Computed values

- orthorhombic BaSiO3(001) with an orthorhombic MoP2(111) overlayer: r2SCAN+rVV10 with HSE06 band edges (remark: this method failed a lab check: a barrier's change between two metals on one substrate) electron barrier 2.79 eV, hole barrier 3.67 eV
- tetragonal BAsO4(100) with a cubic V3Si(110) overlayer: r2SCAN+rVV10 with HSE06 band edges (remark: this method failed a lab check: a barrier's change between two metals on one substrate) electron barrier 1.86 eV, hole barrier 4.88 eV
- cubic BaS(100) with a cubic TiN(100) overlayer: r2SCAN+rVV10 with HSE06 band edges (remark: this method failed a lab check: a barrier's change between two metals on one substrate) electron barrier 0.338 eV, hole barrier 2.73 eV
- perovskite CaSnO3(010) with a L12 VRh3(110) overlayer, lattice match 2: r2SCAN+rVV10 with HSE06 band edges (remark: this method failed a lab check: a barrier's change between two metals on one substrate) electron barrier 0.955 eV, hole barrier 3.25 eV
- hexagonal AlN(0001)A with a hexagonal Tb(0001) overlayer: r2SCAN+rVV10 with HSE06 band edges (remark: this method failed a lab check: a barrier's change between two metals on one substrate; 4f levels left out) electron barrier 2.92 eV, hole barrier 2.72 eV
- hexagonal InN(10-10) with a cubic LaCd(100) overlayer: r2SCAN+rVV10 with HSE06 band edges (remark: this method failed a lab check: a barrier's change between two metals on one substrate) electron barrier -0.909 eV, hole barrier 1.59 eV
- cubic HfPdSn(110) with a fcc Ag(100) overlayer, lattice match 2: r2SCAN+rVV10 with HSE06 band edges (remark: this method failed a lab check: a barrier's change between two metals on one substrate) electron barrier 0.238 eV, hole barrier 0.343 eV
- Fm-3m Pt(111) on C2/c SrSiO3(10-1): r2SCAN+rVV10 with HSE06 band edges (remark: this method failed a lab check: a barrier's change between two metals on one substrate) electron barrier 3.16 eV, hole barrier 3.30 eV